{"formula": "NbP", "sg": "I41md", "case": "free-standing 1.09 nm thick (112) film, 10 atomic layers, unlike faces with the top one Nb-terminated, with 3.4 O atoms/nm² adsorbed in an ordered layer on the top face, 300 K, current along [11-1]", "xc": "PBEsol on rescaled r2SCAN geometries", "remark": "not checked against measurements", "ballistic conductance per width (Fermi level shifted by -0.2 eV) [G₀/nm]": 1.75, "ballistic conductance per width (Fermi level shifted by -0.1 eV) [G₀/nm]": 2.30, "ballistic conductance per width (Fermi level shifted by +0.1 eV) [G₀/nm]": 2.14, "ballistic conductance per width (Fermi level shifted by +0.2 eV) [G₀/nm]": 2.81}
{"formula": "tantalum(III) nitride (TaN)", "sg": "P-6m2", "case": "free-standing (0001) slab, 1.3 nm thick,, 9 atomic layers thick, Ta-terminated top and bottom, top side covered with 6.7 ordered N adatoms per nm², current in the [1-100] direction at 300 K", "xc": "PBEsol + non-self-consistent spin-orbit coupling on rescaled r2SCAN geometries", "remark": "not checked against measurements; a slightly lower magnetic state may exist", "ballistic conductance per width [G₀/nm]": 6.95, "ballistic conductance per cross-sectional area [×10¹⁵ S/m²]": 0.417, "ratio to the bulk's ballistic conductance per area": 22.0, "ratio to the bulk's conductivity (at the same constant relaxation time)": 20.0}
{"formula": "OsAl", "sg": "Pm-3m", "case": "free-standing 3.03 nm thick (111) film, 35 atomic layers, both faces Al-terminated, 300 K, current along [10-1]", "xc": "PBEsol + non-self-consistent spin-orbit coupling on rescaled r2SCAN geometries", "remark": "not checked against measurements", "ballistic conductance per width (Fermi level shifted by -0.2 eV) [G₀/nm]": 33.6, "ballistic conductance per width (Fermi level shifted by -0.1 eV) [G₀/nm]": 32.5, "ballistic conductance per width (Fermi level shifted by +0.1 eV) [G₀/nm]": 27.6, "ballistic conductance per width (Fermi level shifted by +0.2 eV) [G₀/nm]": 26.9}
{"formula": "nickel (Ni)", "sg": "Fm-3m", "case": "free-standing (100) slab, 2.94 nm thick,, 17 atomic layers thick, [011] transport direction, T = 300 K", "xc": "r2SCAN on rescaled PBEsol geometries", "remark": "not checked against measurements", "ballistic conductance per width (Fermi level shifted by -0.2 eV) [G₀/nm]": 55.0, "ballistic conductance per width (Fermi level shifted by -0.1 eV) [G₀/nm]": 55.8, "ballistic conductance per width (Fermi level shifted by +0.1 eV) [G₀/nm]": 62.1, "ballistic conductance per width (Fermi level shifted by +0.2 eV) [G₀/nm]": 60.4}
{"formula": "zirconium trialuminide (Al3Zr)", "sg": "I4/mmm", "case": "free-standing (001) slab, 1.94 nm thick,, D0₂₃, 13 layers, double-sided Al termination with the cleavage plane 2.14 Å above the next Al/Zr layer, 300 K, conduction along [010]", "xc": "r2SCAN", "remark": "not checked against measurements", "ballistic conductance per width [G₀/nm]": 12.4, "ballistic conductance per cross-sectional area [×10¹⁵ S/m²]": 0.497, "ratio to the bulk's ballistic conductance per area": 1.14, "ratio to the bulk's conductivity (at the same constant relaxation time)": 1.03}
{"formula": "Mo3Si", "sg": "Pm-3n", "case": "free-standing 1.16 nm thick (100) film, 9 atomic layers, both faces Mo/Si-terminated, 300 K, current along the less conductive in-plane <100> axis", "xc": "r2SCAN", "remark": "not checked against measurements", "ballistic conductance per width [G₀/nm]": 10.6, "ballistic conductance per cross-sectional area [×10¹⁵ S/m²]": 0.709, "ratio to the bulk's ballistic conductance per area": 0.858, "ratio to the bulk's conductivity (at the same constant relaxation time)": 0.606}
{"formula": "Os", "sg": "P63/mmc", "case": "free-standing 1.08 nm thick (0001) film, 5 atomic layers, with 7.7 F atoms/nm² adsorbed in an ordered layer on the top face, 300 K, current along [11-20]", "xc": "RPBE on rescaled r2SCAN geometries", "remark": "not checked against measurements", "ballistic conductance per width (Fermi level shifted by -0.2 eV) [G₀/nm]": 14.9, "ballistic conductance per width (Fermi level shifted by -0.1 eV) [G₀/nm]": 14.7, "ballistic conductance per width (Fermi level shifted by +0.1 eV) [G₀/nm]": 16.6, "ballistic conductance per width (Fermi level shifted by +0.2 eV) [G₀/nm]": 17.2}
{"formula": "Al3Ru2", "sg": "I4/mmm", "case": "free-standing (001) slab, 2.86 nm thick,, 20-atomic-layer slab, both surfaces Al-terminated, unrelaxed spacing of 1.26 Å to the subsurface Ru layer, T = 300 K, transport along [010]", "xc": "PBEsol + non-self-consistent spin-orbit coupling on rescaled r2SCAN geometries", "remark": "not checked against measurements", "ballistic conductance per width [G₀/nm]": 18.0, "ballistic conductance per cross-sectional area [×10¹⁵ S/m²]": 0.489, "ratio to the bulk's ballistic conductance per area": 0.995, "ratio to the bulk's conductivity (at the same constant relaxation time)": 1.03}
{"formula": "AlPt", "sg": "P213", "case": "free-standing (100) slab, 0.73 nm thick,, 6 atomic layers, Al/Pt termination on both surfaces, each cut 0.92 Å above the next Al/Pt layer, ordered O adlayer on the top surface at 4.2 atoms/nm², T = 300 K, transport along the lower-conductance in-plane <100> direction", "xc": "PBEsol on rescaled r2SCAN geometries", "remark": "not checked against measurements", "ballistic conductance per width (Fermi level shifted by -0.2 eV) [G₀/nm]": 3.39, "ballistic conductance per width (Fermi level shifted by -0.1 eV) [G₀/nm]": 3.00, "ballistic conductance per width (Fermi level shifted by +0.1 eV) [G₀/nm]": 2.36, "ballistic conductance per width (Fermi level shifted by +0.2 eV) [G₀/nm]": 1.97}
{"formula": "TiSi2", "sg": "Fddd", "case": "free-standing 1.24 nm thick (111) film, with a the shortest axis and c the longest, 20 atomic layers, both faces Si-terminated and cut 0.28 Å above the next Si layer, with 4.4 H atoms/nm² adsorbed in an ordered layer on the top face, 300 K, current along [10-1]", "xc": "PBEsol on rescaled r2SCAN geometries", "remark": "not checked against measurements", "ballistic conductance per width (Fermi level shifted by -0.2 eV) [G₀/nm]": 6.60, "ballistic conductance per width (Fermi level shifted by -0.1 eV) [G₀/nm]": 5.93, "ballistic conductance per width (Fermi level shifted by +0.1 eV) [G₀/nm]": 5.26, "ballistic conductance per width (Fermi level shifted by +0.2 eV) [G₀/nm]": 5.27}
{"formula": "AlSc", "sg": "Pm-3m", "case": "free-standing (100) slab, 0.51 nm thick,, 3 atomic layers, Al-terminated on both sides, T = 300 K, transport along [010]", "xc": "RPBE on rescaled r2SCAN geometries", "remark": "not checked against measurements", "ballistic conductance per width [G₀/nm]": 4.55, "ballistic conductance per cross-sectional area [×10¹⁵ S/m²]": 0.688, "ratio to the bulk's ballistic conductance per area": 1.81, "ratio to the bulk's conductivity (at the same constant relaxation time)": 2.37}
{"formula": "tantalum(IV) carbide (TaC)", "sg": "Fm-3m", "case": "free-standing (111) slab, 1.93 nm thick,, 15 atomic layers, Ta-terminated on both sides, T = 300 K, transport along [10-1]", "xc": "RPBE on rescaled r2SCAN geometries", "remark": "not checked against measurements", "ballistic conductance per width (Fermi level shifted by -0.2 eV) [G₀/nm]": 13.9, "ballistic conductance per width (Fermi level shifted by -0.1 eV) [G₀/nm]": 14.9, "ballistic conductance per width (Fermi level shifted by +0.1 eV) [G₀/nm]": 12.5, "ballistic conductance per width (Fermi level shifted by +0.2 eV) [G₀/nm]": 13.2}
{"formula": "Ni2Si", "sg": "Pnma", "case": "free-standing 1.05 nm thick (001) film, 18 atomic layers, both faces Ni-terminated and cut 0.64 Å above the next Si layer, 300 K, current along [100]", "xc": "RPBE on rescaled r2SCAN geometries", "remark": "not checked against measurements", "ballistic conductance per width (Fermi level shifted by -0.2 eV) [G₀/nm]": 5.54, "ballistic conductance per width (Fermi level shifted by -0.1 eV) [G₀/nm]": 6.70, "ballistic conductance per width (Fermi level shifted by +0.1 eV) [G₀/nm]": 6.74, "ballistic conductance per width (Fermi level shifted by +0.2 eV) [G₀/nm]": 6.77}
{"formula": "Os2Al3", "sg": "I4/mmm", "case": "free-standing 0.44 nm thick (110) film, 2 atomic layers, 300 K, current along [1-10]", "xc": "r2SCAN", "remark": "not checked against measurements", "ballistic conductance per width (Fermi level shifted by -0.2 eV) [G₀/nm]": 3.06, "ballistic conductance per width (Fermi level shifted by -0.1 eV) [G₀/nm]": 2.91, "ballistic conductance per width (Fermi level shifted by +0.1 eV) [G₀/nm]": 1.31, "ballistic conductance per width (Fermi level shifted by +0.2 eV) [G₀/nm]": 1.60}
{"formula": "cobalt monosilicide (CoSi)", "sg": "P213", "case": "free-standing (100) slab, 1.75 nm thick,, 32 atomic layers, Co/Si termination on both surfaces, each cut 0.87 Å above the next Co/Si layer, ordered O adlayer on the top surface at 5.2 atoms/nm², T = 300 K, transport along the lower-conductance in-plane <100> direction", "xc": "RPBE on rescaled r2SCAN geometries", "remark": "not checked against measurements", "ballistic conductance per width [G₀/nm]": 4.02, "ballistic conductance per cross-sectional area [×10¹⁵ S/m²]": 0.175, "ratio to the bulk's ballistic conductance per area": 2.32, "ratio to the bulk's conductivity (at the same constant relaxation time)": 1.88, "share of the ballistic conductance in the majority spin channel [%]": 55}
{"formula": "rhenium (Re)", "sg": "P63/mmc", "case": "free-standing (10-10) slab, 0.48 nm thick,, 4-atomic-layer slab, Re termination on both sides, each cut 0.80 Å above the adjacent layer, 300 K, current ∥ [0001]", "xc": "PBEsol on rescaled r2SCAN geometries", "remark": "not checked against measurements", "ballistic conductance per width [G₀/nm]": 7.14, "ballistic conductance per cross-sectional area [×10¹⁵ S/m²]": 1.16, "ratio to the bulk's ballistic conductance per area": 0.757, "ratio to the bulk's conductivity (at the same constant relaxation time)": 0.662}